Computed values

BEEF-vdW predicts that Mn₅Fe₆Si (#71) has a N(E) within ~0.4 eV of EF of 1.480 states/eV per atom, a degree of spin polarisation around EF of 46.03 % and a highest spin magnetic moment among all atomic sites of 2.074 μ_B.

r2SCAN+rVV10 gives CuGe₄ (#152) a N(E) within ~0.4 eV of EF of 0.388 states/eV per atom.

BLYP predicts that La₉Fe₂Sn₃ (#164) has a N(E) within ~0.4 eV of EF of 0.796 states/eV per atom.

PBEsol predicts that In₄Al₂N₃As₃ (#156) (P = 1.5 GPa) has a N(E) within ~0.4 eV of EF of 0.136 states/eV per atom.

MS-PBEl predicts that FeO (#194) (↑↑↓ spin order) (remark: doubtful: the cells may be in different spin or electronic states, so their differences needn't come from the stated change) has a N(E) within ~0.4 eV of EF of 0.461 states/eV per atom, a degree of spin polarisation around EF of -39.60 % and a relative energy ΔE (FM start = 0) of 3.623 meV per Fe atom.

r2SCAN predicts that Hf3CN2 (C2/m) (C2/m order with 50% unlike pairs) has a N(E) within ~0.4 eV of EF of 0.248 states/eV per atom.

HSE06+D3(BJ) gives W2VSnS8 (Imm2) (-2.25% biaxial strain in the (010) plane, other dimensions held) (remark: doubtful: the cells may be in different spin or electronic states, so their differences needn't come from the stated change) a N(E) within ~0.4 eV of EF of 0.147 states/eV per atom, a degree of spin polarisation around EF of 24.02 % and a highest spin magnetic moment among all atomic sites of 1.378 μ_B.

r2SCAN predicts that VRu₂Ga (#123) has a N(E) within ~0.4 eV of EF of 0.466 states/eV per atom and a configurational energy (Fm-3m ordering taken as zero) of 64.37 meV atom⁻¹.

PBEsol gives SrIrRhO6 (P-31m) a N(E) within ~0.4 eV of EF of 0.730 states/eV per atom, a degree of spin polarisation around EF of 3.57 % and a highest spin magnetic moment among all atomic sites of 0.292 μ_B.

HSE06 gives PdV₇Ge₄ (#164) a N(E) within ~0.4 eV of EF of 0.676 states/eV per atom.

PBEsol predicts that HfIr₂VO₈ (#21) has a N(E) within ~0.4 eV of EF of 0.501 states/eV per atom.

PBEsol predicts that CaPd₄O₈ (#166) (ε_biax = +3% in the (0001) plane, all other strains zero) (remark: doubtful: the average over energy may be far from the value at the Fermi level itself, and can even change the other way) has a N(E) within ~0.4 eV of EF of 0.705 states/eV per atom.

SCAN+rVV10 gives ZrW3S5Te3 (P3m1) a N(E) within ~0.4 eV of EF of 0.280 states/eV per atom.

r2SCAN predicts that Ti₅TaRu₆ (#65) (-2% biaxial strain parallel to (100)) has a N(E) within ~0.4 eV of EF of 0.406 states/eV per atom, an E_strained − E_unstrained of 16.95 meV atom⁻¹ and a mean in-plane normal stress in the tension-positive convention of -9.201 GPa.

optB88-vdW predicts that ordered Ta₄CoAl₀.₅Ga₀.₅ (#89) (-3% biaxial strain parallel to (001)) has a N(E) within ~0.4 eV of EF of 0.786 states/eV per atom.

HSE06 gives FePd₃Pt₅ (#44) (spin polarisation off) a N(E) within ~0.4 eV of EF of 0.809 states/eV per atom and a relative energy vs. the run started from ferromagnetic order of 3629 meV per Fe atom.

v2-sregTM predicts that Sc₄CSeS₂ (#69) has a N(E) within ~0.4 eV of EF of 0.368 states/eV per atom.

PBEsol predicts that Mn₃GeSn₂ (#191) (FM ordering) has a N(E) within ~0.4 eV of EF of 0.745 states/eV per atom, a degree of spin polarisation around EF of 3.97 % and a highest spin magnetic moment among all atomic sites of 2.187 μ_B.

PBEsol gives Pd₃InSn₂ (#191) (ordering with P6/mmm symmetry, 60% of pairs unlike) a N(E) within ~0.4 eV of EF of 0.360 states/eV per atom.

PBEsol gives SnGeC10 (P3m1) a N(E) within ~0.4 eV of EF of 0.135 states/eV per atom.

LDA predicts that Ti2MnF9 (P-3m1) has a N(E) within ~0.4 eV of EF of 0.419 states/eV per atom, a degree of spin polarisation around EF of 63.54 % and a highest spin magnetic moment among all atomic sites of 4.749 μ_B.

PBEsol gives TaMoSi2C4 (P3m1) (P3m1 order with 20% unlike pairs) a N(E) within ~0.4 eV of EF of 0.386 states/eV per atom.

rSCAN gives MnPd (#123) (under uniaxial strain of +1.5% in the [001] direction) a N(E) within ~0.4 eV of EF of 0.380 states/eV per atom and a highest spin magnetic moment among all atomic sites of 4.018 μ_B. In experiments on unstrained MnPd (CuAuI type, P4/mmm), the ordered moment is 4.4 μB (for Mn, 298 K, neutron diffraction).

PBEsol predicts that ZrNbC (#164) (P = 2.5 GPa) has a N(E) within ~0.4 eV of EF of 0.729 states/eV per atom.